{"formula": "outward F diffusion at the Mo/Si-terminated (110) facet of tetragonal MoSi₂", "case": "the most weakly bound atom of an adsorbed layer of 5.6 F atoms/nm² (3 per cell), with the others left on the surface, from its most stable site 2.15 to 4.3 Å deep to that on the surface", "xc": "r²SCAN+rVV10 on rescaled rev-vdW-DF2 geometries", "remark": "not checked against measurements; run without spin, though it may be magnetic; metastable, as a structure with a displaced host atom lies over 1 eV lower; a lower route may have been missed; the saddle leads to a state with a displaced host atom; not the effective barrier, as the route passes a lower minimum that would trap the atom", "energy of the saddle point relative to the starting site, without zero-point energy [eV]": 0.20}